Calculated properties

Within optB86b-vdW, Lu4SiGe3S4 in I-42m (remark: doubtful: it includes the strain energy of another functional's geometry) is found to have a formation energy referenced to the P4/nmm phases of LuGeS and LuSiS of 3.935 meV/atom.